Computed values

1. ordered Al<sub>0.625</sub>In<sub>0.375</sub> (No. 38): mBEEF (remark: doubtful: the cell and its end members may not have kept one structure) mixing enthalpy (reference states: Al and In, both in space group P63/mmc) 136.9 meV/atom